DFT-r2SCAN gives MgIr₃(SO₄)₆ in R3, No. 146 a hydrostatic bulk modulus of 67.1 GPa.

DFT-r2SCAN predicts that La₄Ge₂Sb in I4̄2d, No. 122 has a site moments (La) of 0.05 μB.